Simulation summary

Formula & Case & Theory & Remark & Log10 of the reaction probability per collision from the gas (300 °C, if the layer doesn't block it) \\
\hline
TaBr$_5$* → TaBr$_4$* + Br* on Cl-precovered, Si-terminated TaSi$_2$(10$\bar{1}$2) (7.9 Cl/nm²) & 1.53 nm² surface supercell & harmonic transition-state theory on RPBE//rev-vdW-DF2 & the surface itself rearranges; counts from the reactant's rearranged layer; the top may be too high, as its layer is in a higher form than the reactant's; may include a further rebuilding of the surface; may be too fast, as any rise to the separated fragments isn't counted & -20.2 \\
O abstraction from HCOOH* forming CHOH* and O* on Ir(111) functionalized with 3.1 acac per nm² & 1.61 nm² cell, acac: acetylacetonate & harmonic transition-state theory on r2SCAN+rVV10//rev-vdW-DF2 & the same calculation in rev-vdW-DF2 missed its lab check on clean surfaces' barriers; the layer has a lower arrangement that the search missed; counts from the reactant's rearranged layer; the top may be too high, as its layer is in a higher form than the reactant's; the search may have missed a lower arrangement of the layer & -12.6 \\
the reaction H2O2* → OOH* + H* on Rh(111) precovered with 3.0 CH2CHCH2 per nm² & 1.01 nm² cell & harmonic transition-state theory on rev-vdW-DF2 & this method missed its lab check on clean surfaces' barriers; any barrier to entering the layer is left out; may be too fast, as any rise to the separated fragments isn't counted; a reactant or product has no intact minimum & -1.0 \\
RuF5* dissociation to RuF4* + F* on the (100) face of Al-terminated RuAl carrying 2.8 CH3CH(CH2)CH3 per nm² & 1.07 nm² cell & harmonic transition-state theory on r2SCAN+rVV10//rev-vdW-DF2 & the same calculation in rev-vdW-DF2 missed its lab check on clean surfaces' barriers; any barrier to entering the layer is left out; may be too fast, as any rise to the separated fragments isn't counted & 0.0 \\
N$_2$H$_4$* → NH$_2$NH* + H* on Ru(0001) precovered with 5.9 Cl/nm² & 1.02 nm² surface supercell & harmonic transition-state theory on r2SCAN+rVV10//rev-vdW-DF2 & the same calculation in rev-vdW-DF2 missed its lab check on clean surfaces' barriers; any barrier to entering the layer is left out & 0.0 \\
reaction MoHCp(CO)3* → MoH(cyclo[CCHCHCHCH])(CO)3* + H* on Mo(110) precovered with 1.7 (Cp) per nm² & 1.75 nm² surface supercell & harmonic transition-state theory on rev-vdW-DF2 & this method missed its lab check on clean surfaces' barriers; the barrier may be too high, as the path starts above the reactants' lowest state; may be too fast, as any rise to the separated fragments isn't counted & 0.0 \\
reaction AlH3(N(CH3)3)* → AlH2(N(CH3)3)* + H* on Al-terminated γ-TiAl(110) precovered with 6.6 I per nm² & 1.37 nm² surface supercell & harmonic transition-state theory on RPBE//rev-vdW-DF2 & the surface itself rearranges; the layer rearranges into a higher form than its reference, and a lower one may exist; may include a further rebuilding of the surface; any barrier to entering the layer is left out; no saddle was found on the path; may be too fast, as any rise to the separated fragments isn't counted & -10.3 \\
the reaction SiH3Cl* → SiH2Cl* + H* on Si-terminated C54-TiSi2(111) precovered with 10.3 CH3 per nm² & 1.36 nm² cell & harmonic transition-state theory on optB88-vdW//rev-vdW-DF2 & the same calculation in rev-vdW-DF2 missed its lab check on clean surfaces' barriers; the layer has a lower arrangement that the search missed; the surface itself rearranges; counts from the reactant's rearranged layer; the top may be too high, as its layer is in a higher form than the reactant's; may include a further rebuilding of the surface; the barrier may be too low, as DFT didn't follow the whole path & -20.1 \\
cleavage of SiH$_3$N(CH$_3$)$_2$* into SiH$_2$N(CH$_3$)$_2$* + H* on a tetragonal MoSi$_2$(112) slab terminated by Si and pre-covered by 8.1 CO per nm² & 1.24 nm² surface supercell & harmonic transition-state theory on optB88-vdW//rev-vdW-DF2 & the same calculation in rev-vdW-DF2 missed its lab check on clean surfaces' barriers; the layer has a lower arrangement that the search missed; the surface itself rearranges; counts from the reactant's rearranged layer; the top may be too high, as its layer is in a higher form than the reactant's; may include a further rebuilding of the surface; only an estimate, as no saddle converged; may be too fast, as any rise to the separated fragments isn't counted & -8.3 \\
elementary step SiCl$_4$* → SiCl$_3$* + Cl* on CoSi(100) (Co/Si termination, CO precoverage 3.4 nm⁻²) & 1.17 nm² surface supercell & harmonic transition-state theory on rev-vdW-DF2 & this method missed its lab check on clean surfaces' barriers; any barrier to entering the layer is left out; DFT didn't follow the whole path; may be too fast, as any rise to the separated fragments isn't counted & -0.9 \\
reaction Sc(MeCp)3* → Sc(MeCp)2* + (MeCp)* on Al/Sc-terminated Al3Sc(111) precovered with 2.0 (MeCp) per nm² & 2.03 nm² surface supercell & harmonic transition-state theory on rev-vdW-DF2 & this method missed its lab check on clean surfaces' barriers; the barrier may be too high, as the path starts above the reactants' lowest state; the surface itself rearranges; the layer rearranges into a higher form than its reference, and a lower one may exist; any barrier to entering the layer is left out; no saddle, and the path may rise further; may be too fast, as any rise to the separated fragments isn't counted & -3.6 \\
reaction NiCp(NO)* → Ni(cyclo[CCHCHCHCH])(NO)* + H* on Al/Ni-terminated NiAl(110) precovered with 10.7 H per nm² & 0.94 nm² surface supercell & harmonic transition-state theory on RPBE//rev-vdW-DF2 & the barrier may be too high, as the path starts above the reactants' lowest state; the layer rearranges into a higher form than its reference, and a lower one may exist; may be too fast, as any rise to the separated fragments isn't counted & -23.5 \\